Compound & System & Theory & Remark & Result \\
\hline
hydroxylated monoclinic HfO2(-111), with 2.3 terminal OH and 2.3 bridging OH per nm² & C atom (bonded to 2 H and 2 F) of intact adsorbed CH2F2, coverage 0.76 per nm² & PBEsol ΔSCF on r²SCAN+rVV10 geometries & not checked against measurements; less sure, as electrons probably drifted into a level that the hole pulls down & C 1s XPS chemical shift vs. C bonded to 2 H and 2 F in CH$_{2}$F$_{2}$ vapor -1.26 eV \\
α-cristobalite SiO2(101) with 4.9 single silanols per nm² & C atom (in C4H15HfN2O3Si; bonded to 3 H and N; C-N 1.45 Å) of the adsorbed product of the step Hf-O-H* + SiH(NMe2)3 → Hf-O-SiH(NMe2)2* + HNMe2 (earlier: HfCl4 binds at O-H and loses Cl as HCl, then H2O replaces the grafted group's Cl with OH, releasing HCl (three times)), coverage 0.61 per nm² & HSE06 ΔSCF on r²SCAN+rVV10 geometries & not checked against measurements; the product may have lower forms & chemical shift ΔE$_{b}$ of the C 1s core level relative to C with 3 H and one N as bonded neighbours in an isolated HSi(NMe2)3 molecule -0.12 eV \\
clean Ru(0001) & C atom (bonded to 3 H and Hf, and to 2 Ru of the surface) of intact adsorbed HfCp2Me2, surface coverage 0.99 nm⁻² & RPBE ΔSCF on r²SCAN+rVV10 geometries & not checked against measurements; partly dissociated, with a bond stretched by over 18% & core-level C 1s binding-energy shift (relative to C bonded to 3 H and Hf in gaseous HfCp2Me2, after adding the adsorbate-free surface's work function) 1.17 eV \\